Simulation summary

We ran SevenNet-0 (machine-learned potential) on HfZrCAs [P4/mmm, no. 123] and found that its modulus of rigidity (Hill average) is 83.82 GPa, its E_Hill is 211.1 GPa, its single-crystal elastic constant C11 is 251.3 GPa, its single-crystal elastic constant C12 is 148.8 GPa, its single-crystal elastic constant C13 is 42.63 GPa and its single-crystal elastic constant C33 is 346.4 GPa.

When D022 VPt₃ is calculated with PBEsol, the density of states within about 0.2 eV of the Fermi energy is 0.934 states/eV per atom, the mean magnitude of the group velocity on the Fermi surface is 2.999 10⁵ m/s, the spin polarisation of the electronic states near the Fermi level is 25.31 % and the maximum local spin moment is 0.459 μB. Measurements on VPt3 (phase not stated) find an ordered moment of 1 μB (for V, 1.7 K, atomically ordered).

When IrSe₂ [P4₂/mnm, no. 136] is calculated with LDA, the density of states within about 0.2 eV of the Fermi energy is 1.082 states/eV per atom.

We ran r2SCAN on vacancy-ordered double perovskite Rb₂PtCl₆ and found that its computed electronic band gap is 2.11 eV.